Compound & Symmetry & Method & Result \\
\hline
orthorhombic CaHfO3 & Pnma & r2SCAN & density 6.98 g/cm³; energy above competing phases -38 meV/atom; cohesive energy 7.05 eV/atom \\
B2CoNiTa2 & Pmc2_1 & PBEsol & shear modulus 179 GPa; Young's modulus 447 GPa \\
Pt2Ge in contact with Si(001) & - & r2SCAN & interface energy -0.794 J/m² \\
monoclinic Al2O3(100) grown on grossite CaAl4O7(100) & - & r2SCAN+rVV10 & work of separation 0.826 J/m²; shortest distance across 1.89 Å; interface dipole 0.970 eV \\